r²SCAN gives orthorhombic CaZnIn₄ in Cmcm a distance to the convex hull of 50 meV atom⁻¹.
r²SCAN+rVV10 predicts that monoclinic Rb₈I₃Cl₄ in C2/m has a distance to the convex hull of 61 meV atom⁻¹, an atomization energy per atom of 2.92 eV per atom, a density of 2.99 g/cc and a DFT+SOC formation energy of -1.834 eV per atom.
r²SCAN+rVV10 predicts that monoclinic Ba₄RhP in C2/m has a distance to the convex hull of 44 meV atom⁻¹, an atomization energy per atom of 3.64 eV per atom, a DOS(EF) of 0.18 per eV per atom, a band value of the electronic specific heat coefficient of 2.52 mJ/(mol K²) and a density of 4.13 g/cc.
r²SCAN predicts that V5Al8 in Cm has a distance to the convex hull of 96 meV atom⁻¹.
r²SCAN gives tetragonal Cr₂Rh₃ in I4/mmm a distance to the convex hull of 30 meV atom⁻¹.
r²SCAN predicts that tetragonal VFeAl in I4mm has a distance to the convex hull of 97 meV atom⁻¹.
r²SCAN predicts that Ti2Pd3Al in P2/m has a distance to the convex hull of 22 meV atom⁻¹, an atomization energy per atom of 4.89 eV per atom, a DOS(EF) of 0.50 per eV per atom, a band value of the electronic specific heat coefficient of 7.08 mJ/(mol K²) and a density of 8.10 g/cc.
r²SCAN predicts that trigonal Ba₂Rh₄InSn in P3̄m1 has a distance to the convex hull of 10 meV atom⁻¹.
r²SCAN+U gives T′-type La-326 a distance to the convex hull of 91 meV atom⁻¹ and a density of 6.76 g/cc.
r²SCAN+rVV10 gives rhombohedral Ba₂MgCu₂ in R3̄m a distance to the convex hull of 65 meV atom⁻¹, an atomization energy per atom of 2.91 eV per atom, a DOS(EF) of 0.81 per eV per atom, a band value of the electronic specific heat coefficient of 9.50 mJ/(mol K²) and a density of 4.20 g/cc.
r²SCAN gives alpha-samarium sesquisulfide in Pnma a distance to the convex hull of 0.0 meV atom⁻¹.
r²SCAN gives rhombohedral MgIn₁₂Ga₇ in R3̄ a distance to the convex hull of 60 meV atom⁻¹.
r²SCAN+rVV10 gives monoclinic La₆PtCl₁₁ in C2/m a distance to the convex hull of 0.0 meV atom⁻¹, an atomization energy per atom of 5.07 eV per atom, a density of 4.70 g/cc and a DFT+SOC formation energy of -2.515 eV per atom.
r²SCAN predicts that rhombohedral InP₃ (indium triphosphide) in R3̄m has a distance to the convex hull of 54 meV atom⁻¹.
r²SCAN+rVV10 gives hexagonal Ba₃Sr₂As₃ in P6₃/mcm a distance to the convex hull of 17 meV atom⁻¹ and an atomization energy per atom of 3.74 eV per atom.
r²SCAN gives orthorhombic Sm₂Co₅B₂ in Cmcm a distance to the convex hull of 68 meV atom⁻¹.
r²SCAN predicts that monoclinic NiAu₄ in C2/m has a distance to the convex hull of 61 meV atom⁻¹, an atomization energy per atom of 3.61 eV per atom, a DOS(EF) of 0.39 per eV per atom, a band value of the electronic specific heat coefficient of 4.65 mJ/(mol K²) and a density of 17.28 g/cc.
r²SCAN predicts that hexagonal Ti₂Mn₃Ga in P6₃/mmc has a distance to the convex hull of 31 meV atom⁻¹.
r²SCAN+rVV10 gives tetragonal SrSbTe₂F in P4/nmm a distance to the convex hull of 36 meV atom⁻¹.
r²SCAN+rVV10 predicts that monoclinic La₃PN in P2₁/m has a distance to the convex hull of 102 meV atom⁻¹, an atomization energy per atom of 5.48 eV per atom, a DOS(EF) of 0.41 per eV per atom, a band value of the electronic specific heat coefficient of 4.90 mJ/(mol K²) and a density of 5.12 g/cc.
r²SCAN+U gives triclinic TlV₄O₁₀ in P1̄ a distance to the convex hull of 6 meV atom⁻¹ and a DFT+SOC formation energy of -2.221 eV per atom.
r²SCAN predicts that orthorhombic In₁₂Ga₃Sn in Pmmm has a distance to the convex hull of 75 meV atom⁻¹.
r²SCAN+rVV10 predicts that monoclinic Li₂YNpTe₄ in P2/m has a distance to the convex hull of 11 meV atom⁻¹.
r²SCAN+U predicts that triclinic Cs₂CoPu₃O₁₂ in P1̄ has a distance to the convex hull of 85 meV atom⁻¹ and a density of 6.62 g/cc.
r²SCAN predicts that Sm3Ir in Pnma has a distance to the convex hull of 2 meV atom⁻¹ and a DFT+SOC formation energy of -0.558 eV per atom.
r²SCAN predicts that cubic TiNbMnFe in F4̄3m has a distance to the convex hull of 54 meV atom⁻¹.
r²SCAN predicts that monoclinic Rb₅UO₆ in C2/m has a distance to the convex hull of 39 meV atom⁻¹, an atomization energy per atom of 4.34 eV per atom, a density of 5.08 g/cc and a DFT+SOC formation energy of -2.198 eV per atom.
r²SCAN+rVV10 predicts that monoclinic Ba₄IrPd in C2/c has a distance to the convex hull of 61 meV atom⁻¹, an atomization energy per atom of 3.76 eV per atom, a DOS(EF) of 0.51 per eV per atom, a band value of the electronic specific heat coefficient of 7.20 mJ/(mol K²) and a density of 5.56 g/cc.
r²SCAN predicts that YCoSi in Pnma has a distance to the convex hull of 51 meV atom⁻¹.
r²SCAN+U predicts that orthorhombic BiW₄O₁₂ in Fmmm has a distance to the convex hull of 81 meV atom⁻¹, a DOS(EF) of 0.11 per eV per atom, a band value of the electronic specific heat coefficient of 4.2 mJ/(mol K²), a density of 8.34 g/cc and a DOS(EF) (with SOC) of 0.10 per eV per atom.
r²SCAN+rVV10 gives tetragonal Ba₂Ir₂SnSi in P4mm a distance to the convex hull of 114 meV atom⁻¹, an atomization energy per atom of 5.29 eV per atom, a DOS(EF) of 0.43 per eV per atom, a band value of the electronic specific heat coefficient of 6.06 mJ/(mol K²) and a density of 7.62 g/cc.
r²SCAN predicts that orthorhombic Y₃Al₂Ge₂ in Immm has a distance to the convex hull of 11 meV atom⁻¹, an atomization energy per atom of 4.70 eV per atom, a DOS(EF) of 0.39 per eV per atom and a band value of the electronic specific heat coefficient of 6.44 mJ/(mol K²).